Simulation summary

According to r2SCAN+rVV10, TiSe3 (space group P21/m) (at 600 K) has a b-axis lattice thermal conductivity of 3.2 W/m·K.